According to PET-OMat-S (machine-learned potential), the scandium nickel oxide ScNiO3 (Pnma) has a volume of 9.9 Å^3/atom.